Simulation summary

crystal	space group	case	functional	result
AuGaTe$_{2}$(110) slab	P4$_{2}$/mbc, tetragonal	-	r2SCAN+rVV10	surface energy per unit area 0.40 J/m^2
Zr$_{9}$S(011) slab	Fddd, orthorhombic	-	r²SCAN	vacuum work function 3.68 eV
KAgGaAlO$_{4}$	P2$_{1}$, monoclinic	-	r2SCAN+rVV10	electron density-of-states effective mass 0.41 m0; DOS effective mass m$_{d}$* for holes 7.73 m0; closest approach in energy of the next band to the lowest conduction band in the vicinity of the CBM 3.35 eV; smallest principal value of the conduction-band effective mass tensor 0.40 m0; effective electron mass m$_{n}$* in the direction of largest mass 0.43 m0; splitting between the spin-up and spin-down conduction band minima 0.00 eV
CoBe$_{8}$Ga	R-3m, rhombohedral	-	r²SCAN	Allen-Dynes logarithmic average frequency ω$_{ln}$ calculated with the r2SCAN functional 37.9 meV; r2SCAN London penetration depth λ$_{L}$ in the clean limit 63 nm; intrinsic coherence length ξ$_{0}$ from r²SCAN 334 nm; Fermi-surface variation of the superconducting energy gap Δ calculated with r2SCAN 51 %; λ⟨ω²⟩ (r2SCAN) 1024 meV²
Cu$_{4}$Sn$_{11}$Te$_{13}$	P-3m1, trigonal	-	r²SCAN	calculated direct band gap 0.15 eV
AlBN$_{2}$	P-4m2, tetragonal	temperature: 300, grain: 20	r²SCAN	lattice thermal conductivity along the c axis at 300 K (BTE, r2SCAN) 76.68 W m-1 K-1
sodium ditungstate	Cmce, orthorhombic	-	r2SCAN, of the electrons alone, at long wavelengths	Δn 0.200; refractive index n 1.759
WPtGa$_{4}$	F222, orthorhombic	-	r2SCAN with the gap of HSE06, with independent particles	film k at 365 nm 2.75; film RI at 365 nm 3.84
LiTi2N3	Immm	-	r2SCAN, Reuss's bound at 300 K	r2SCAN Reuss-averaged bulk modulus at 300 K 203.0 GPa
molybdenum diselenide(10-10) slab	P31m, trigonal	-	r2SCAN+rVV10	ionization potential 5.61 eV
Cs8RbAuO	Cmcm	-	r²SCAN	V/N 79.5 Å3/atom
Zr$_{4}$N$_{3}$(100) slab	P4/mmm, tetragonal	-	GGA-PBEsol	surface energy per unit area 1.63 J/m^2